Computed values

Compound, Space group, System, Method, Result, measured
MnSe, Fm-3m, at 3 gigapascals, SevenNet-0 (machine-learned potential), Hill shear modulus 41.68 GPa; E_VRH 105.6 GPa; C11 136.1 GPa; C12 45.24 GPa; C44 39.35 GPa; VRH Poisson's ratio 0.267, -
BaCuRuAs2, I-4m2, -, DFT (LDA), density of states N(E) averaged over approximately E_F ± 0.4 eV 0.750 states/eV per atom, -
In3GaS4, P3m1, -, PBEsol+D3, effective mass of electrons 0.15 m₀, -
Ga3AlAs4, Cm, -, HSE06@PBE, theoretical lowest direct bandgap 1.523 eV, "Ga0.75Al0.25As (alloy, F-43m): band gap = 1.81 eV (film, 300 K, direct, reflectivity)"